{"formula": "RuAl", "sg": "Pm-3m", "case": "step along [1-11] on the (110) surface, unreconstructed, one layer high, from the vicinal (4 3 -1) surface with terraces 8.5 Å wide, for the Ru atom with 12 neighbours within 3.09 Å", "xc": "PBEsol", "displacement Δz from the ideal bulk site along the outward normal of the vicinal surface [Å]": 0.14, "average bond length change relative to bulk [%]": 0.6, "centroid of the occupied d-projected DOS with respect to E_F [eV]": -2.14}
{"formula": "Al (aluminium)", "sg": "Fm3̄m, #225", "case": "(110) face, 15.5 Å slab, relaxed in the 1×1 cell, cut between atomic planes 1.41 Å apart, for the Al atom 1.30 Å below the outermost atom", "xc": "r²SCAN", "atomic displacement along the outward surface normal from the bulk-truncated position [Å]": 0.01, "displacement parallel to the surface from the ideal bulk site [Å]": 0.00, "q_Bader [e]": 0.12, "minimum Al-Al distance [Å]": 2.765}
{"formula": "CoSi₂ (cobalt disilicide)", "case": "B step (close-packed, with a triangular microfacet) on the (111) surface, fluorite structure, unreconstructed, terrace ending in a whole Si-Co-Si layer, one layer high, from the vicinal (221) surface with terraces 10.8 Å wide, third lowest-energy edge termination in PBEsol at midway chemical potentials, whose least coordinated atom is Co with 4 neighbours, with 1 fewer Si atom per period than the crystal and its terraces would have, mean over the Si atoms with 6 neighbours within 2.76 Å", "xc": "PBEsol", "displacement Δz from the ideal bulk site along the outward normal of the vicinal surface [Å]": -0.09, "average bond length change relative to bulk [%]": -1.1}
{"formula": "Mo (molybdenum)", "sg": "Im3̄m, #229", "case": "step along [01-1] (that of faces tilted towards (111)) on the (211) surface, unreconstructed, one layer high, from the vicinal (533) surface with terraces 14.4 Å wide, mean over the Mo atoms with 8 neighbours within 3.25 Å", "xc": "PBEsol", "displacement Δz from the ideal bulk site along the outward normal of the vicinal surface [Å]": -0.17, "average bond length change relative to bulk [%]": -3.0, "centroid of the occupied d-projected DOS with respect to E_F [eV]": -2.21}
{"formula": "TiN (titanium(III) nitride)", "sg": "Fm3̄m, #225", "case": "(110) face, 16.5 Å slab, relaxed in the 1×1 cell, cut between atomic planes 1.50 Å apart, with Ti and N outermost on both sides, for the N atom 1.43 Å below the outermost atom", "xc": "r²SCAN", "remark": "r2SCAN probably overstates the clean faces' magnetism", "atomic displacement along the outward surface normal from the bulk-truncated position [Å]": 0.02, "displacement parallel to the surface from the ideal bulk site [Å]": 0.00, "q_Bader [e]": -1.84, "nearest N–Ti separation [Å]": 1.98}